* ordered Si0.625Ge0.375 (space group P-43m), ε_[110] = -2.25%, uniaxial: GFN1-xTB (tight binding) volume 23 Å³/atom